Within DFT-r2SCAN, CuPS [Pnma] is found to have a perceptual lightness L* of 65, an a* coordinate in CIELAB color space of 0.00, a CIE b* of -6 and a CIE 1976 a,b chroma of 6.